polar o-HfO2 with 6.25% of the cations replaced by Gd and 1.56% of the O sites left vacant as compensation, (111) epitaxial film, -2% biaxial strain, alloy modeled by one Hf30Gd2O63 SQS
functional: r2SCAN+rVV10
mean Bader charge on O atoms: -1.36 e

ordered Hf0.5Zr0.5O2 (Pc), Y incorporated on the Hf sublattice paired with an O-site vacancy, ordered phase of the alloy, minimum-energy defect configuration at each q
functional: DD-r2SCAN
remark: not checked against measurements
minimum principal component of the elastic dipole tensor, charge state -1, Fermi level at the valence band maximum (positive for expansion): 4.5 eV
middle eigenvalue of the elastic dipole tensor, charge state -1, EF at the valence band maximum (positive for lattice expansion): 7.6 eV
maximum eigenvalue of the elastic dipole tensor Pij for q = -1 and EF = E_VBM (positive = expansive): 11.0 eV